| Compound | Symmetry | Functional | Excess of the least direct gap over the band gap by HSE06 with spin-orbit coupling [eV] | Narrowing of HSE06's band gap by spin-orbit coupling [eV] |
|---|---|---|---|---|
| germanium telluride | P213 | HSE06 with spin-orbit coupling | 0.00 | 0.11 |
| silicon monotelluride | Cmc21 | HSE06 with spin-orbit coupling | 0.14 | 0.07 |
| AlSiTe | R-3m | HSE06 with spin-orbit coupling | 0.42 | 0.06 |
| β-silver iodide | - | HSE06 with spin-orbit coupling | 0.00 | 0.28 |
| MoAsTe2 | P-3m1 | HSE06 with spin-orbit coupling | 0.27 | 0.06 |
| ThCuPSe | P3m1 | HSE06 with spin-orbit coupling | 0.51 | 0.05 |
| rock-salt tin monoselenide | Fm-3m | HSE06 with spin-orbit coupling | 0.01 | -0.20 |
| TlBi3Te2I6 | P-1 | HSE06 with spin-orbit coupling | 0.12 | 1.04 |
| TeSe | P1 | HSE06 with spin-orbit coupling | 0.07 | 0.14 |
| NaLi2Ca3Mg3SbAs2Te3 | P31m | HSE06 with spin-orbit coupling | 0.06 | 0.19 |
| YBe2(BO3)2(OH)·H2O | P1 | HSE06 with spin-orbit coupling | 0.07 | 0.00 |
| PtSnSe | Pbca | HSE06 with spin-orbit coupling | 0.11 | -0.06 |
| AgHg2GaS4 | Pmn21 | HSE06 with spin-orbit coupling | 0.00 | 0.01 |
| AgGaSi2As4 | I-4 | HSE06 with spin-orbit coupling | 0.00 | 0.07 |
| germanium disulfide | P42/nmc | HSE06 with spin-orbit coupling | 0.15 | 0.00 |
| indium antimonide-I | - | HSE06 with spin-orbit coupling | 0.00 | 0.27 |